- Zr₂ZnAgIn₂ (space group P6̄m2): DFT-PBEsol (remark: doubtful: the cell and its end members may not have kept one structure) ΔH_mix relative to ZrAgIn (P63/mmc) and ZrZnIn (P63/mmc) 7.101 meV/atom